DFT results

Y2Sn (P4/nmm); SCAN; average DOS within approximately ±0.2 eV of the Fermi level 0.632 states/eV per atom
trigonal TaSiGe (#151); SCAN (remark: doubtful: the average over energy may be far from the value at the Fermi level itself, and can even change the other way); average DOS within approximately ±0.2 eV of the Fermi level 0.338 states/eV per atom
MnNiGe (P63/mmc); DFT-HSE06; average DOS within approximately ±0.2 eV of the Fermi level 0.262 states/eV per atom; spin polarisation near the Fermi level -11.54 %; largest local magnetic moment (spin contribution) 3.985 μB
Pd2GeSi (P21); DFT (LDA); average DOS within approximately ±0.2 eV of the Fermi level 0.286 states/eV per atom
hexagonal LaB₄C₄ (#187), (0001) plane strained biaxially by -1.2%; DFT-HSE06; average DOS within approximately ±0.2 eV of the Fermi level 0.300 states/eV per atom
tetragonal Mo₂FeB₂ (#127), (110) plane strained biaxially by +2.4%; DFT-r2SCAN; average DOS within approximately ±0.2 eV of the Fermi level 0.485 states/eV per atom; spin polarisation near the Fermi level 12.14 %; largest local magnetic moment (spin contribution) 2.330 μB; E(ε) − E(0) 21.31 meV per atom; mean in-plane stress σ_∥ (positive = tensile) 13.02 GPa
tetragonal Ni₄BPb (#123); DFT-HSE06; average DOS within approximately ±0.2 eV of the Fermi level 0.381 states/eV per atom; VRH shear modulus G 36.48 GPa; VRH Young's modulus 101.4 GPa; C11 206.9 GPa; C12 172.8 GPa; C13 98.93 GPa
rhombohedral KNdSe₂ (#166); DFT-PBEsol; average DOS within approximately ±0.2 eV of the Fermi level 1.642 states/eV per atom; average Fermi velocity 0.635 10⁵ m/s; spin polarisation near the Fermi level 100 %; largest local magnetic moment (spin contribution) 2.948 μB
cubic Ti₃Pt (#223), +1.5% shear deformation between [110] and [001]; optB88-vdW; average DOS within approximately ±0.2 eV of the Fermi level 1.298 states/eV per atom
Ga3BN2P2 (P3m1), at 6 GPa; DFT-r2SCAN; average DOS within approximately ±0.2 eV of the Fermi level 0.074 states/eV per atom
Ti2Nb3Ru5 (P4/mmm), at 2.5 GPa; DFT-HSE06; average DOS within approximately ±0.2 eV of the Fermi level 0.681 states/eV per atom
V3InN (Cmcm); DFT-PBEsol; average DOS within approximately ±0.2 eV of the Fermi level 0.891 states/eV per atom